Simulation summary

Yb4As3 (space group I-43d), neutral As vacancy, 28-atom cell; DFT (r2SCAN); density of states within about 0.4 eV of the Fermi energy 0.350 states/eV per atom
eta2-AlCu, Hg_Al center (next to 5 Al and 6 Cu), 1 in every 15 substituted; hybrid DFT (HSE06); density of states within about 0.4 eV of the Fermi energy 0.165 states/eV per atom
In₅N₂PAs₂ (space group Imm2, #44), V_N⁰ center, 30-atom simulation cell; hybrid DFT (HSE06); density of states within about 0.4 eV of the Fermi energy 0.117 states/eV per atom
Mg5ZnGa6 (space group Immm), Al substituting for Mg (site 1 of 3), 1 in 15; DFT (r2SCAN); density of states within about 0.4 eV of the Fermi energy 0.319 states/eV per atom
B11 TiAu (space group P4/nmm, #129), Bi_Ti center, 1 in every 16 substituted; r²SCAN-L; density of states within about 0.4 eV of the Fermi energy 0.597 states/eV per atom
Zr₅ZnSn₃ (space group P6₃/mcm, #193), Hg_Zn center, 1 in every 4 substituted; HSE03; density of states within about 0.4 eV of the Fermi energy 0.637 states/eV per atom
Mg3Sc12Zr (space group P4/mmm), La substituting for Sc (site 2 of 5), 1 in 24; DFT (PBEsol); density of states within about 0.4 eV of the Fermi energy 1.578 states/eV per atom
TaPt (space group P4/nmm, #129); DFT-LDA; density of states within about 0.4 eV of the Fermi energy 0.513 states/eV per atom
B1 CdO, Se_Cd center, 1 in every 16 substituted; DFT (PBEsol); density of states within about 0.4 eV of the Fermi energy 0.069 states/eV per atom
Ga8N3P3Sb2 (space group Pm), neutral Li interstitial, 32-atom cell; DFT (PBEsol); density of states within about 0.4 eV of the Fermi energy 0.144 states/eV per atom
MnNi₃Zn₂ (space group P-3m1, #164), Pd_Ni center (next to 1 Mn and 7 Zn), 1 in every 18 substituted; DFT (PBEsol); density of states within about 0.4 eV of the Fermi energy 0.550 states/eV per atom; spin polarization near the Fermi level -18.31 %; total magnetic moment per cell 26.31 Bohr magnetons; maximum spin magnetic moment on a single atom 3.281 Bohr magnetons
SrZn₂AlSi (space group C2, #5); DFT (PBEsol); density of states within about 0.4 eV of the Fermi energy 0.233 states/eV per atom
Ti₃Cu₂O (space group P4₁32, #213), V_Cu⁰ center, 24-atom simulation cell; DFT-LDA; density of states within about 0.4 eV of the Fermi energy 0.981 states/eV per atom
ordered NbWS₃.₅Te₀.₅ (space group P3m1, #156), S_W⁰ center (site 2 of 2), 36-atom simulation cell; HSE12s (remark: doubtful: the cells may differ in a second way, such as a distortion that only some of them made, so their differences needn't come from the stated change); density of states within about 0.4 eV of the Fermi energy 0.306 states/eV per atom
CaPd2Ag4 (space group I4/mmm), neutral Pd vacancy, 28-atom cell; HISS; density of states within about 0.4 eV of the Fermi energy 0.247 states/eV per atom
MoCuAl₄ (space group P4/mmm, #123), W_Mo center, 1 in every 4 substituted; optB88-vdW; density of states within about 0.4 eV of the Fermi energy 0.502 states/eV per atom